DFT results

DFT-r2SCAN gives RaLaMgRuO6 (space group #82) an electron mass (in the ab plane) of 3.1 m_e and an electron mass (along c) of 1.8 m_e.
r2SCAN+rVV10 gives LiTlZnBr4 (space group P21/m) a volume of 28.5 Å³/atom.